First-principles data

r2SCAN+D3(BJ)-ATM predicts that the neutral gallium vacancy (next to 2 As and 2 P) in In2Ga3PAs4 in Cm, monoclinic (30-atom supercell, referenced to the pure elements) (remark: doubtful) has a ΔEf of 3.97 eV. HSE06 hybrid DFT predicts that the (100) surface of CoPt8 in I4/mmm (4.1 Å film) has a mean density of states in a window of roughly ±0.2 eV centred on EF of 0.559 states/eV per atom and a maximum local spin moment of 2.488 μ_B. DFT (PBEsol) gives La2AlGaO6 in P21/c a transverse sound velocity vt of the polycrystalline aggregate of 3.471 km/s and an elastic-constant Debye temperature TD of 515.4 K. DFT (PBEsol) gives Pb substituting for Au (site 4 of 4) in Ba2Au5As3 in C222 (1 in 15) a mean density of states in a window of roughly ±0.4 eV centred on EF of 0.386 states/eV per atom. GW (G0W0@PBEsol) gives GaNbO4 in P2/c a theoretical direct gap Eg,dir of 4.907 eV. r2SCAN meta-GGA predicts that CaRhZn2 in Cmcm, orthorhombic has a ΔEf of -0.44 eV/atom. r2SCAN meta-GGA predicts that the (11-20) face of NiAs-type IrSb (12.0-Å-thick slab) has a mean density of states in a window of roughly ±0.2 eV centred on EF of 0.393 states/eV per atom. PET-OMat-S (machine-learned potential) predicts that the neutral germanium vacancy (site 2 of 2) in La8Ge5Sb in I-4, tetragonal (28-atom supercell, referenced to the pure elements) has a ΔEf of 2.47 eV. HSE06 hybrid DFT predicts that the neutral iodine vacancy (site 1 of 3) in a sheet of HgI2 (24-site supercell) has a theoretical largest Eg near the Fermi energy of 2.637 eV and a theoretical HOMO-LUMO gap of 0.000 eV. HSE06+D3(BJ) gives a sheet of TaMo2Se6 in Cm (1 layer) (remark: doubtful: it includes the strain energy of another functional's geometry) a ΔEf of -0.62 eV/atom. r2SCAN+rVV10 gives the (110) surface of NiAuSn3 in P21/c (9.2 Å film) a vacuum work function of 4.27 eV. optB88-vdW predicts that BaNbP2O8 in P-3m1, trigonal has a mean density of states in a window of roughly ±0.4 eV centred on EF of 0.379 states/eV per atom. DFT (PBEsol) gives Sr3Bi2 in R-3, rhombohedral a theoretical HOMO-LUMO gap of 0.079 eV. BLYP predicts that Sr3Ag2Ga7 in C2/m, monoclinic has a mean density of states in a window of roughly ±0.4 eV centred on EF of 0.386 states/eV per atom. r2SCAN meta-GGA predicts that Mn6Ge2P in P-62m, hexagonal has an average volume per atom of 13.3 Å^3/atom. OFR2 gives neutral chromium on the niobium site in CrNbCN in R3m, rhombohedral (28-atom supercell, referenced to the pure elements) (remark: doubtful: it includes the strain energy of another functional's geometry) a ΔEf of 1.81 eV.